First-principles data

Ga2AlP3 (Pm), point defect V_Al (q = 0) (site 1 of 2), 24-atom host supercell, chemical potentials taken from the elemental phases by mBEEF (remark: doubtful: it includes the strain energy of another functional's geometry) → energy of formation 5.39 eV